{"formula": "CuZn2AlTe4", "sg": "I-42m, tetragonal", "xc": "r²SCAN+rVV10", "formation energy per atom [eV per atom]": -0.5}
{"formula": "Li2Ca2SiTe", "sg": "Pmc2_1, orthorhombic", "xc": "r²SCAN+rVV10", "formation energy per atom [eV per atom]": -0.9}
{"formula": "CaMg7B16", "sg": "P6/mmm, hexagonal", "xc": "r²SCAN", "formation energy per atom [eV per atom]": -0.2}
{"formula": "CsC8Te", "sg": "P2_1/c, monoclinic", "xc": "r²SCAN+rVV10", "formation energy per atom [eV per atom]": -0.2}
{"formula": "Zn3Ge2Se4S3", "sg": "C2221", "xc": "r²SCAN", "formation energy per atom [eV per atom]": -0.6}
{"formula": "AgMo3O10", "sg": "P2/c", "xc": "r²SCAN+U", "formation energy per atom [eV per atom]": -1.6}
{"formula": "Li2MgPd2", "sg": "R-3m", "xc": "r²SCAN", "formation energy per atom [eV per atom]": -0.5}
{"formula": "Na15In(CN2)8", "sg": "Cm, monoclinic", "case": "spin polarization neglected", "xc": "r²SCAN", "formation energy per atom [eV per atom]": -0.5}
{"formula": "Ti2Co5Al3", "sg": "R-3m, rhombohedral", "xc": "r²SCAN", "formation energy per atom [eV per atom]": -0.6}
{"formula": "Pt2Nb14N13", "sg": "R3m", "xc": "r²SCAN", "formation energy per atom [eV per atom]": -1.2}
{"formula": "Co2SiP", "sg": "P2_1/c, monoclinic", "xc": "r²SCAN", "formation energy per atom [eV per atom]": -0.5}
{"formula": "ScHf7TiN11", "sg": "Cm", "xc": "r²SCAN", "formation energy per atom [eV per atom]": -1.9}
{"formula": "bismuth disulfide", "sg": "P2_1/m, monoclinic", "xc": "r²SCAN+rVV10", "formation energy per atom [eV per atom]": -0.3}
{"formula": "Ga2SnO4", "sg": "Ama2, orthorhombic", "xc": "r²SCAN", "formation energy per atom [eV per atom]": -1.8}
{"formula": "InSbO2S", "sg": "Pnma, orthorhombic", "xc": "HSE06+D3", "formation energy per atom [eV per atom]": -1.1}
{"formula": "Cu4Mg3MoO8", "sg": "R-3m", "xc": "HSE", "formation energy per atom [eV per atom]": -1.7}
{"formula": "Hg3Te2F2", "sg": "I213", "xc": "r²SCAN+rVV10", "formation energy per atom [eV per atom]": -0.8}
{"formula": "IrPS", "sg": "P2_13, cubic", "xc": "r²SCAN+rVV10", "formation energy per atom [eV per atom]": -0.9}
{"formula": "Sn(SO4)F2", "sg": "P2_1/c, monoclinic", "xc": "r²SCAN+rVV10", "formation energy per atom [eV per atom]": -1.8}
{"formula": "Ag2Hg2SiSe3S2", "sg": "C2", "xc": "r²SCAN", "formation energy per atom [eV per atom]": -0.3}
{"formula": "La3CrRu9Rh2As36", "sg": "P-3, trigonal", "xc": "r²SCAN", "formation energy per atom [eV per atom]": -0.6}
{"formula": "MgBe3Po2Te2", "sg": "P-4m2", "xc": "r²SCAN+rVV10", "formation energy per atom [eV per atom]": -0.4}
{"formula": "Ba3Cu2ScInO5Te2", "sg": "I4mm", "xc": "HSE", "formation energy per atom [eV per atom]": -2.1}
{"formula": "ScAl3C3", "sg": "P6_3/mmc, hexagonal", "xc": "r²SCAN", "formation energy per atom [eV per atom]": -0.5}